Calculated properties

* STF-type SiO2 (284 K, 2.2 bar): PBE-D3(BJ) energy above the quartz form 10.8 kJ/mol per T